Eliashberg theory (on r2SCAN's linear response, with PBEsol's spin-orbit correction) run on Sr4Pt (#64) finished: Sommerfeld coefficient γ in r2SCAN, with any correction for spin-orbit coupling = 7.66 mJ/(mol K²), superconducting temperature by anisotropic Eliashberg theory in r2SCAN, with any correction for spin-orbit coupling = 0.0 K, electron-phonon coupling λ = 0.10, superconducting temperature by isotropic Eliashberg theory = 0.0 K, product of λ and the phonons' mean square energy in r2SCAN, with any correction for spin-orbit coupling = 8 meV², logarithmic mean energy of the phonons that couple in r2SCAN, with any correction for spin-orbit coupling = 7.1 meV